Simulation summary

[r2SCAN+rVV10] amorphous Si3N4 with 4.3 NH2 and 4.3 NH per nm², reaction N-H* + PH2(tBu) → N-PH2* + isobutane (PH2(tBu) = (tert-butyl)phosphine), 1.16 nm² cell (remark: its edge-sharing tetrahedra may be unusually reactive; one patch of a glass that a learned potential made; the slab has a lower form): length of the new P-N bond in the product = 1.69 Å